Simulation summary

At the r2SCAN+rVV10 level, Ag<sub>2</sub>NaSrTe<sub>4</sub> in I4mm shows a mean Bader charge on sodium atoms of 0.87 e, a mean Bader charge on silver atoms of 0.09 e, a mean Bader charge on strontium atoms of 1.45 e and a mean Bader charge on tellurium atoms of -0.62 e.